First-principles data

[PET-OMat-S (machine-learned potential)] tetragonal Ba8Sb4OH2 [I4/mmm], biaxial ε_∥ = +2.4%, (001) plane: elastic strain energy = 8.370 meV atom⁻¹, average in-plane stress (tensile positive) = 1.478 GPa
[EAM (force field)] orthorhombic FeCoPdNi [Pmmm], uniaxially strained by +3% along [010]: elastic strain energy = 2.674 meV atom⁻¹, uniaxial stress (+ tensile, − compressive) = 2.468 GPa
[LDA] cubic HfNF [F-43m], uniaxially strained by -2.4% along [111]: elastic strain energy = 3.570 meV atom⁻¹, uniaxial stress (+ tensile, − compressive) = -4.319 GPa
[EAM (force field)] Cu2Al3 [Immm], +0.8% uniaxial strain along [100]: elastic strain energy = 0.558 meV atom⁻¹, uniaxial stress (+ tensile, − compressive) = 1.701 GPa
[PBE+D3] Sb2STe2, free-standing 2D crystal, in-plane strain: +2.25%, biaxial: elastic strain energy = 7.974 meV atom⁻¹, avg. in-plane σ_2D (tension > 0) = 1.789 N/m
[PET-OMAD-S (machine-learned potential)] tetragonal TlInTe2 [I4/mcm], +3% shear strain between [100] and [001]: elastic strain energy = 1.173 meV atom⁻¹, shear stress = 0.389 GPa
[MACE-MPA-0 (machine-learned potential)] KFeCl3 [Pnma], +0.75% biaxial strain in the (010) plane: elastic strain energy = 0.355 meV atom⁻¹, average in-plane stress (tensile positive) = 0.301 GPa
[SevenNet-l3i5 (machine-learned potential)] hexagonal CoCu [P-6m2], biaxial ε_∥ = -1.6%, (11-20) plane: elastic strain energy = 5.624 meV atom⁻¹, average in-plane stress (tensile positive) = -4.778 GPa